First-principles data

r2SCAN+rVV10 on rescaled rev-vdW-DF2 geometries gives interstitial nitrogen beneath the stepped Rh(211) surface (1.4 N/nm², most stable site at depth ≤ 2.15 Å) (remark: the same calculation in rev-vdW-DF2 missed its lab check on pure metals; the slab may have a lower magnetic state) an E_abs = E(host + N) − E(host) − [E(NH₃, gas) − 3/2 E(H₂, gas)] of 1.49 eV and an energy referenced to nitrogen adsorbed on the surface of 1.36 eV.
transition-state theory on HSE06-D3(BJ)//r2SCAN+rVV10 gives the reaction H2O(g) + CH3* → OH* + CH4(g) (exchange with a surface group; the molecule's H atom bonds to the surface group's C atom, and the rest of the molecule stays on the surface) at a surface In atom on otherwise hydrogen-covered InN(0001) surface (H coverage of 3/4 monolayer, adjacent In-H group, surface supercell of 1.30 nm²) (remark: not checked against measurements) a log10 of the reaction rate per free site in s⁻¹ from the gas at 1 Torr and 400 °C of 3.9, a log10 of the reaction rate per free site in s⁻¹ from the gas at 1 Torr and 550 °C of 3.6, a log10 of the reaction rate per free site in s⁻¹ from the gas at 1 Torr and 700 °C of 3.4, a log10(k/s⁻¹) from the adsorbed state at 400 °C of 7.1, a log10(k/s⁻¹) from the adsorbed state at 550 °C of 8.1 and a log10(k/s⁻¹) from the adsorbed state at 700 °C of 8.7.
HSE06 (partly with r2SCAN force constants) + T-matrix and Boltzmann transport predicts that K on Si's site in beta-Si3N4 (P63/m) (charge -3, K relaxed off the site, like an interstitial beside a vacancy, no free-carrier scattering, 1e20 defects/cm³) (remark: the same calculation in r2SCAN missed its lab check on dopants that give free carriers; the defect's scattering is probably a little low; this method makes the pure crystal's conductivity far too high; rough, as a distortion around the defect is nearly unstable) has an average defect scattering rate of 2 THz phonons from the force-constant difference alone of 1.3 ns⁻¹, an average defect scattering rate of 3 THz phonons from the force-constant difference alone of 29 ns⁻¹, an average defect scattering rate of 4 THz phonons from the force-constant difference alone of 40 ns⁻¹, an average defect scattering rate of 6 THz phonons from the force-constant difference alone of 190 ns⁻¹, an average defect scattering rate of 8 THz phonons from the force-constant difference alone of 240 ns⁻¹ and an average defect scattering rate of 12 THz phonons from the force-constant difference alone of 210 ns⁻¹.
r2SCAN+rVV10 gives the band of the Mo-O stretch of O bonded to Mo (mixed with the Si-O stretch of O bonded to Mo and Si; the lower in wavenumber of 2 such; one mode per cell) at the reacting site after the step O-MoOCl3* + H → O-MoOCl2* + HCl (earlier: MoOCl4 binds at O-H and loses Cl as HCl) on Q³ α-cristobalite SiO₂(101) surface (4.9 SiOH nm⁻²) (supercell cross-section 1.6 nm²) (remark: such values missed their lab check in r2SCAN+rVV10; the product may have lower forms) an ω_harm of 1010 1/cm and a harmonic frequency of the deuterated isotopologue (D replacing H) of 1016 1/cm.